{"compound": "rhombohedral AlPd2Ba", "space_group": "R-3m", "method": "r²SCAN", "density of states at the Fermi level [per eV per atom]": 0.48}